1. ligand dissociation step on Ir(111) (SiH3OC(CF3)(CHC(CF3)(O))* → hfac* + SiH3*), hfac: hexafluoroacetylacetonate: harmonic transition-state theory on optB88-vdW//rev-vdW-DF2 (remark: the same calculation in rev-vdW-DF2 missed its lab check on barriers; the path may rise further; it probably has a faster way to split; only an estimate, as no saddle converged; further bonds break past the saddle) lg(k_fwd/s⁻¹) at 200 °C 10.8, lg(k_fwd/s⁻¹) at 300 °C 11.1, lg(k_fwd/s⁻¹) at 400 °C 11.2, base-10 logarithm of the per-site reverse rate constant in s⁻¹ at 300 °C and unit coverages -3.5, common logarithm of the reaction probability per molecule striking the surface from the gas at 300 °C -4.3
2. the reaction NiHCl* + H* → NiCl* + H2* on Al-terminated NiAl(100): harmonic transition-state theory on optB88-vdW//rev-vdW-DF2 (remark: the same calculation in rev-vdW-DF2 missed its lab check on barriers; no saddle was found on the path) log10 of the forward reaction rate per site in s⁻¹ at unit coverages and 200 °C 2.9, log10 of the forward reaction rate per site in s⁻¹ at unit coverages and 300 °C 5.4, log10 of the forward reaction rate per site in s⁻¹ at unit coverages and 400 °C 7.2, base-10 logarithm of the per-site reverse rate constant in s⁻¹ at 300 °C and unit coverages 12.2
3. the reaction Rh(EtCp)(cod)* + O* → Rh(cyclo[C(CHCH3)CHCHCHCH])(cod)* + OH* on Rh(100), cod: 1,5-cyclooctadiene: harmonic transition-state theory on rev-vdW-DF2 (remark: this method missed its lab check on barriers; an adsorbed state has a lower form, perhaps behind a barrier) log10 of the forward reaction rate per site in s⁻¹ at unit coverages and 200 °C 5.0, log10 of the forward reaction rate per site in s⁻¹ at unit coverages and 300 °C 6.3, log10 of the forward reaction rate per site in s⁻¹ at unit coverages and 400 °C 7.1
4. RuH2(PF3)4* → RuH(PF3)4* + H* on RuAl(100), Al-terminated, 4.3 C2H5 nm⁻² precoverage, slab cell with a surface area of 1.61 nm²: harmonic transition-state theory on rev-vdW-DF2 (remark: this method missed its lab check on clean surfaces' barriers; an adsorbed state may be short-lived; only a state on top of the layer, and a chemisorbed one may have been missed; the program warned about an electronic state; may be too fast, as any rise to the separated fragments isn't counted) lg(k_fwd/s⁻¹) at 200 °C 0.0, lg(k_fwd/s⁻¹) at 300 °C 2.2, lg(k_fwd/s⁻¹) at 400 °C 3.8
5. CH3CH2I(ads) → C2H5(ads) + I(ads) on Mo(110) at a C6H6 precoverage of 1.7 nm⁻², slab cell with a surface area of 1.75 nm²: harmonic transition-state theory on r2SCAN+rVV10//rev-vdW-DF2 (remark: the same calculation in rev-vdW-DF2 missed its lab check on clean surfaces' barriers; further bonds break past the saddle) lg(k_fwd/s⁻¹) at 200 °C 13.0, lg(k_fwd/s⁻¹) at 300 °C 13.1, lg(k_fwd/s⁻¹) at 400 °C 13.0, base-10 logarithm of the per-site reverse rate constant in s⁻¹ at 300 °C and unit coverages -6.3
6. CH3CH2OH(a) → CH3CH2O(a) + H(a) on the Ru(0001) surface with a preadsorbed fluorine density of 11.8 atoms/nm², slab cell with a surface area of 1.02 nm²: harmonic transition-state theory on optB88-vdW//rev-vdW-DF2 (remark: the same calculation in rev-vdW-DF2 missed its lab check on clean surfaces' barriers) lg(k_fwd/s⁻¹) at 200 °C -7.0, lg(k_fwd/s⁻¹) at 300 °C -3.5, lg(k_fwd/s⁻¹) at 400 °C -1.0, base-10 logarithm of the per-site reverse rate constant in s⁻¹ at 300 °C and unit coverages 5.8, decadic logarithm of the reactive sticking coefficient at 300 °C in the absence of blocking by the layer -7.0
7. dissociation of adsorbed CH3NH into adsorbed CH3N and H on Mo/Si-terminated tetragonal MoSi2(110): harmonic transition-state theory on RPBE//rev-vdW-DF2 lg(k_fwd/s⁻¹) at 200 °C 3.0, lg(k_fwd/s⁻¹) at 300 °C 4.8, lg(k_fwd/s⁻¹) at 400 °C 6.1, base-10 logarithm of the per-site reverse rate constant in s⁻¹ at 300 °C and unit coverages -0.1
8. elementary step MoNBr2* → MoBr2* + N* over Mo/N-terminated β-Mo2N(001): harmonic transition-state theory on r2SCAN+rVV10//rev-vdW-DF2 (remark: the same calculation in rev-vdW-DF2 missed its lab check on barriers; a lower path, on which other bonds change too, may exist; a much lower path may exist) lg(k_fwd/s⁻¹) at 200 °C -0.5, lg(k_fwd/s⁻¹) at 300 °C 1.9, lg(k_fwd/s⁻¹) at 400 °C 3.6, base-10 logarithm of the per-site reverse rate constant in s⁻¹ at 300 °C and unit coverages 1.4
9. reaction Ti(N(CH3)2)3(Cp)* → Ti(N(CH3)2)3* + (Cp)* on Si-terminated C54-TiSi2(111) precovered with 8.8 Si per nm², slab cell with a surface area of 1.82 nm²: harmonic transition-state theory on RPBE//rev-vdW-DF2 (remark: the search may have missed a lower arrangement of the layer; may be too fast, as any rise to the separated fragments isn't counted; the reactant is unbound in this method, so this means little) lg(k_fwd/s⁻¹) at 200 °C 3.2, lg(k_fwd/s⁻¹) at 300 °C 5.2, lg(k_fwd/s⁻¹) at 400 °C 6.5
10. the reaction Hf(cyclo[CCHCHCHCH])(NH)* → Hf(NH)* + cyclo[CCHCHCHCH]* on Hf/N-terminated HfN(100): harmonic transition-state theory on optB88-vdW//rev-vdW-DF2 (remark: the same calculation in rev-vdW-DF2 missed its lab check on barriers; a much lower path may exist; DFT didn't follow the whole path; the saddle is mainly another motion than the bond's breaking) lg(k_fwd/s⁻¹) at 200 °C -9.0, lg(k_fwd/s⁻¹) at 300 °C -5.3, lg(k_fwd/s⁻¹) at 400 °C -2.6, base-10 logarithm of the per-site reverse rate constant in s⁻¹ at 300 °C and unit coverages 5.4
11. elementary step Cu(dmap)2* → Cu(CH3N(CH3)CH2CH(CH2)O)(dmap)* + H* over Al-terminated θ-phase CuAl2(001) carrying 2.7 CH3CH(CH2)CH3 nm⁻², 1.83 nm² cell, dmap: 1-dimethylamino-2-propoxide: harmonic transition-state theory on RPBE//rev-vdW-DF2 (remark: the surface itself rearranges; the layer rearranges into a higher form than its reference, and a lower one may exist; the search may have missed a lower arrangement of the layer; may be too fast, as any rise to the separated fragments isn't counted) lg(k_fwd/s⁻¹) at 200 °C -4.0, lg(k_fwd/s⁻¹) at 300 °C -1.1, lg(k_fwd/s⁻¹) at 400 °C 1.0
12. reaction H2* + Cl* → HCl* + H* on Al-terminated Ni2Al3(10-11): harmonic transition-state theory on rev-vdW-DF2 (remark: this method missed its lab check on barriers) log10 of the forward reaction rate per site in s⁻¹ at unit coverages and 200 °C -4.8, log10 of the forward reaction rate per site in s⁻¹ at unit coverages and 300 °C -2.3, log10 of the forward reaction rate per site in s⁻¹ at unit coverages and 400 °C -0.6, base-10 logarithm of the per-site reverse rate constant in s⁻¹ at 300 °C and unit coverages 11.8
13. the reaction Si3H8* → SiH3SiH2* + SiH3* on Ni/Si-terminated NiSi(111) precovered with 8.6 CO per nm², 1.16 nm² cell: harmonic transition-state theory on r2SCAN+rVV10//rev-vdW-DF2 (remark: the same calculation in rev-vdW-DF2 missed its lab check on clean surfaces' barriers; the surface itself rearranges; the barrier may be too high, as the path starts above the reactants' lowest state; the layer rearranges into a higher form than its reference, and a lower one may exist) lg(k_fwd/s⁻¹) at 200 °C -26.3, lg(k_fwd/s⁻¹) at 300 °C -19.7, lg(k_fwd/s⁻¹) at 400 °C -15.1
14. elementary step SiCl2OCH3* → SiClOCH3* + Cl* on the Si-terminated ZrSi2(021) surface, axes c < a < b: harmonic transition-state theory on optB88-vdW//rev-vdW-DF2 (remark: the same calculation in rev-vdW-DF2 missed its lab check on barriers) lg(k_fwd/s⁻¹) at 200 °C 3.4, lg(k_fwd/s⁻¹) at 300 °C 5.0, lg(k_fwd/s⁻¹) at 400 °C 6.2, base-10 logarithm of the per-site reverse rate constant in s⁻¹ at 300 °C and unit coverages 2.4
15. the reaction Pt(MeCp)* + O* → Pt* + cyclo[C(CH3)(O)CHCHCHCH]* on Pt(111): harmonic transition-state theory on rev-vdW-DF2 (remark: this method missed its lab check on barriers; the saddle is only one stage's, and another may be higher; the barrier may be too low, as DFT didn't follow the whole path; DFT didn't follow the whole path) log10 of the forward reaction rate per site in s⁻¹ at unit coverages and 200 °C -3.3, log10 of the forward reaction rate per site in s⁻¹ at unit coverages and 300 °C -0.8, log10 of the forward reaction rate per site in s⁻¹ at unit coverages and 400 °C 1.0, base-10 logarithm of the per-site reverse rate constant in s⁻¹ at 300 °C and unit coverages 4.0
16. the reaction Cu(CH3CH(CH3)NC(CH2)NCH(CH3)CH3)* → Cu* + CH3CH(CH3)NC(CH2)NCH(CH3)CH3* on Al/Cu-terminated η2-CuAl(001) (axes b < c < a): harmonic transition-state theory on r2SCAN+rVV10//rev-vdW-DF2 (remark: the same calculation in rev-vdW-DF2 missed its lab check on barriers) lg(k_fwd/s⁻¹) at 200 °C 1.9, lg(k_fwd/s⁻¹) at 300 °C 3.9, lg(k_fwd/s⁻¹) at 400 °C 5.3, base-10 logarithm of the per-site reverse rate constant in s⁻¹ at 300 °C and unit coverages 5.2